Calculated properties

At the LDA level, V6TeSe [P3, #143] shows a calculated VBM–CBM gap of 0.00 eV.

At the HSE12s level, Ba2PdS [P4/mmm, #123] (remark: doubtful: the gap is so narrow that the bands may be crossed or inverted) shows a calculated VBM–CBM gap of 0.02 eV.

According to HSE06, MgZn5Te6 [P3m1, #156] has a calculated VBM–CBM gap of 2.25 eV.

According to r2SCAN, Sc3Hf3MnTeSe [P-6, #174] (spin-unpolarized) has a calculated VBM–CBM gap of 0.00 eV.